Computed values

[HSE] MgNa2GeO4 in Pc: theoretical smallest direct gap = 5.24 eV, density ρ = 3.20 g/cm³, decomposition energy (negative if stable) = -14 meV atom⁻¹
[r²SCAN] Sn4Cu4Pr3 in Immm: density ρ = 7.83 g/cm³, decomposition energy (negative if stable) = -16 meV atom⁻¹, electronic density of states at the Fermi level N(EF) = 0.21 per eV per atom
[GGA-PBEsol] NdNiSiN in P4/nmm, (001) surface, no spin: work function φ = 2.80 eV
[HSE] LaN2 in C2/c: density ρ = 6.36 g/cm³, decomposition energy (negative if stable) = 108 meV atom⁻¹
[HSE] VY3O6 in R-3: theoretical band-gap energy = 3.09 eV
[r²SCAN] Hf2GeSi3 in C2221: bulk elastic modulus = 137 GPa
[DD-r2SCANH with spin-orbit coupling] HgMgSe2 in I-42d: bandgap difference (lowest direct − fundamental, DD-r2SCANH) = 0.00 eV
[r²SCAN] Heusler AlHfCo2: density ρ = 9.80 g/cm³, decomposition energy (negative if stable) = -79 meV atom⁻¹, E_coh = 5.41 eV atom⁻¹, electronic density of states at the Fermi level N(EF) = 0.23 per eV per atom
[r²SCAN] Ca4CdS5 in R3m, (11-23) surface: surface energy per unit area = 0.60 J/m^2
[r2SCAN+rVV10] ZnK2Te2 in Ibam: density ρ = 3.81 g/cm³, decomposition energy (negative if stable) = -51 meV atom⁻¹, E_coh = 2.74 eV atom⁻¹
[G0W0@r2SCAN (with r2SCAN's spin-orbit coupling added)] BiGaO3 in Pcca: theoretical energy difference between the lowest direct and fundamental quasiparticle gaps (G₀W₀ including spin–orbit coupling) = 0.08 eV
[r²SCAN] Na2ZnGe3 in Cm: ratio of the second-largest to the largest principal plasma energy = 0.67, flat-surface solar absorptance = 52 %, visible light transmittance of a film 10 nm thick = 22 %, localized surface plasmon resonance quality factor −ε1/ε2 at 633 nm = 0.00, R(633 nm) = 47 %, ΔR between polarizations at 633 nm = 9 points